formula	space group	system	functional	result
rhombohedral yttrium gallium selenide (YGaSe2)	R-3m	-	HSE06	lattice constant a 4.112 Å; lattice constant c 21.81 Å; density 4.939 g/cm³; mean distance to the nearest neighbour 2.931 Å; shortest distance between two atoms 2.869 Å
rhombohedral lithium lutetium selenide (LiLuSe2)	R-3m	-	PBEsol	bulk modulus 47 GPa
K2NaCrF6	Fm-3m	(110) surface, 8.8 Å film	HSE06	mean distance to the nearest neighbour 2.096 Å; distance between the film's outermost nuclei 8.335 Å; shortest distance between two atoms 1.857 Å
triclinic ordered Ru2Ta0.5Nb1.5C3	P1	-	PET-OMat-S (machine-learned potential)	volume 12 Å³ per atom